First-principles data

Task: estimate the DD-PBE0 on HSE06 geometries result for a Nb–Sr defect pair (NbHf–SrHf) in m-HfO$_2$ (charge 0, spin 1/2, about C1 symmetry, nucleus: Hf with 7 O at 2.02 to 2.46 Å, 2.03 Å from the atom with the most spin) (remark: this charge is never the stable one).
Answer: site spin magnetisation (Voronoi-cell integration) -0.015 electrons